{"compound": "CuNbO3", "space_group": "C2/m", "method": "r2SCAN meta-GGA", "density [g/cm^3]": 4.93, "E_compound − E_competing phases [meV per atom]": 30, "cohesive energy E_c [eV/atom]": 5.91}